{"compound": "Mg₂SnPCl₃", "space_group": "P4/mmm, No. 123", "method": "PET-MAD-S 1.6 (machine-learned potential)", "remark": "without LO-TO splitting", "highest phonon wavenumber at q = 0 (without LO–TO splitting) [cm⁻¹]": 272}
{"compound": "magnesium tin nitride (MgSnN₂)", "space_group": "P3m1, No. 156", "method": "DFT-PBEsol", "remark": "without LO-TO splitting", "highest phonon wavenumber at q = 0 (without LO–TO splitting) [cm⁻¹]": 658}